Computed values

Crystal  System  Theory  Normal stress at 0% strain [GPa]  Normal stress at 3% strain [GPa]  Normal stress at 6% strain [GPa]  Normal stress at 9% strain [GPa]  Normal stress at 12% strain [GPa]  Normal stress at 15% strain [GPa]
perfect crystal of bcc Mo  uniaxial extension normal to (114), 0 K, transverse dimensions held constant, no shearing, minimal periodic cell forbids slip, + = tension  r²SCAN  -0.1  12.5  22.4  30.1  35.8  39.4